DFT results

GGA-PBEsol gives a 5-atom Ni cluster on α-cristobalite SiO2(101) with 4.9 single silanols per nm² (lowest form found, unreacted with the surface) (remark: the same calculation in r2SCAN+rVV10 missed its lab check; may include a change of the surface itself; rests on an intact structure that is metastable against reacting with the surface; the program warned about an electronic state; a cluster changed between flat and heaped in this method) an energy gain per atom on clustering of isolated adatoms (positive if clustering is favourable) of 1.09 eV, a reaction energy for cluster(N) → cluster(N−1) + isolated adatom, all adsorbed of 1.63 eV, an energy per atom relative to the bulk metal of 2.34 eV, a cohesive energy per atom of the adsorbed cluster, including its bonding to the surface, vs. free atoms (positive = bound) of 3.12 eV and an E_frag (3 + 2 atoms, fragments adsorbed) of 2.89 eV. HSE06+D3(BJ)//r2SCAN+rVV10 gives the Ag cluster of 4 atoms on the hydroxylated α-Al2O3(0001) surface, with 15.3 bridging OH per nm² (lowest-energy geometry found, no chemical reaction with the support) (remark: the same calculation in r2SCAN+rVV10 missed its lab check) an energy gain per atom on clustering of isolated adatoms (positive if clustering is favourable) of 0.99 eV, a cohesive energy per atom of the adsorbed cluster, including its bonding to the surface, vs. free atoms (positive = bound) of 1.52 eV and an E_frag (2 + 2 atoms, fragments adsorbed) of 0.83 eV. rev-vdW-DF2 predicts that Pd_5 on Si(111):CH3, one CH3 per outermost Si atom (lowest-energy geometry found, no chemical reaction with the support) (remark: the same calculation in r2SCAN+rVV10 missed its lab check; may include a change of the surface itself; an atom lies within the surface; includes the cost of raising sunken adatoms to the surface; rests on an intact structure that is metastable against reacting with the surface) has an energy gain per atom on clustering of isolated adatoms (positive if clustering is favourable) of -0.91 eV and a reaction energy for cluster(N) → cluster(N−1) + isolated adatom, all adsorbed of -0.03 eV. r2SCAN+rVV10 predicts that a 3-atom Sb cluster on TiN(111), with a full layer of NH in the places of the next N (lowest form found, unreacted with the surface) (remark: this method missed its lab check; an idealized termination) has an energy gain per atom on clustering of isolated adatoms (positive if clustering is favourable) of 1.72 eV, a reaction energy for cluster(N) → cluster(N−1) + isolated adatom, all adsorbed of 2.45 eV and a cohesive energy per atom of the adsorbed cluster, including its bonding to the surface, vs. free atoms (positive = bound) of 2.09 eV. HSE06+D3(BJ)//r2SCAN+rVV10 gives a 4-atom Ni cluster on monolayer 1T-HfS2 (lowest form found, unreacted with the surface) (remark: the same calculation in r2SCAN+rVV10 missed its lab check) an energy gain per atom on clustering of isolated adatoms (positive if clustering is favourable) of -0.37 eV, a cohesive energy per atom of the adsorbed cluster, including its bonding to the surface, vs. free atoms (positive = bound) of 2.98 eV and an E_frag (2 + 2 atoms, fragments adsorbed) of 0.29 eV. GGA-PBEsol predicts that a 3-atom Ta cluster on bare θ-TaN(0001), ending in Ta (lowest-energy geometry found, no chemical reaction with the support) (remark: the same calculation in r2SCAN+rVV10 missed its lab check) has an energy gain per atom on clustering of isolated adatoms (positive if clustering is favourable) of 0.74 eV, a reaction energy for cluster(N) → cluster(N−1) + isolated adatom, all adsorbed of 1.06 eV, an energy per atom relative to the bulk metal of 0.84 eV and a cohesive energy per atom of the adsorbed cluster, including its bonding to the surface, vs. free atoms (positive = bound) of 8.09 eV. GGA-PBEsol predicts that a 6-atom Ir cluster on monolayer MoTe2 (lowest form found, unreacted with the surface) (remark: the same calculation in r2SCAN+rVV10 missed its lab check; rests on an intact structure that is metastable against reacting with the surface) has an energy gain per atom on clustering of isolated adatoms (positive if clustering is favourable) of 1.39 eV, a reaction energy for cluster(N) → cluster(N−1) + isolated adatom, all adsorbed of 1.80 eV, an energy per atom relative to the bulk metal of 2.73 eV, a cohesive energy per atom of the adsorbed cluster, including its bonding to the surface, vs. free atoms (positive = bound) of 5.65 eV, an E_frag (4 + 2 atoms, fragments adsorbed) of 3.11 eV and an E_frag (3 + 3 atoms, fragments adsorbed) of 3.46 eV. HSE06+D3(BJ)//r2SCAN+rVV10 predicts that a 4-atom iron nucleus on the clean monoclinic HfO2(-111) surface (lowest-energy geometry found, no chemical reaction with the support) (remark: the same calculation in r2SCAN+rVV10 missed its lab check; rests on an intact structure that is metastable against reacting with the surface; the program warned about an electronic state) has an energy gain per atom on clustering of isolated adatoms (positive if clustering is favourable) of 0.53 eV. rev-vdW-DF2 gives a cluster of 5 Au atoms on graphene (lowest-energy geometry found, no chemical reaction with the support) (remark: the same calculation in r2SCAN+rVV10 missed its lab check; a larger cell may hold a lower, longer shape) an energy gain per atom on clustering of isolated adatoms (positive if clustering is favourable) of 1.51 eV, a reaction energy for cluster(N) → cluster(N−1) + isolated adatom, all adsorbed of 1.65 eV, an energy per atom relative to the bulk metal of 1.48 eV, a cohesive energy per atom of the adsorbed cluster, including its bonding to the surface, vs. free atoms (positive = bound) of 1.89 eV and an E_frag (3 + 2 atoms, fragments adsorbed) of 1.62 eV. rev-vdW-DF2 predicts that W_3 cluster supported on a WS2 monolayer (lowest-energy geometry found, no chemical reaction with the support) (remark: the same calculation in r2SCAN+rVV10 missed its lab check; rests on an intact structure that is metastable against reacting with the surface) has an energy gain per atom on clustering of isolated adatoms (positive if clustering is favourable) of 2.78 eV, an energy per atom relative to the bulk metal of 4.32 eV and a cohesive energy per atom of the adsorbed cluster, including its bonding to the surface, vs. free atoms (positive = bound) of 4.42 eV. r2SCAN+rVV10 gives a 3-atom Rh cluster on the bare GaN(10-10) surface (lowest-energy geometry found, no chemical reaction with the support) (remark: this method missed its lab check) an energy gain per atom on clustering of isolated adatoms (positive if clustering is favourable) of 0.78 eV, a reaction energy for cluster(N) → cluster(N−1) + isolated adatom, all adsorbed of 0.96 eV, an energy per atom relative to the bulk metal of 1.86 eV and a cohesive energy per atom of the adsorbed cluster, including its bonding to the surface, vs. free atoms (positive = bound) of 3.93 eV. rev-vdW-DF2 predicts that Ag_2 cluster supported on a MoS2 monolayer (lowest-energy geometry found, no chemical reaction with the support) (remark: the same calculation in r2SCAN+rVV10 missed its lab check) has an energy gain per atom on clustering of isolated adatoms (positive if clustering is favourable) of 0.52 eV, a reaction energy for cluster(N) → cluster(N−1) + isolated adatom, all adsorbed of 1.04 eV, an energy per atom relative to the bulk metal of 1.53 eV and a cohesive energy per atom of the adsorbed cluster, including its bonding to the surface, vs. free atoms (positive = bound) of 1.23 eV.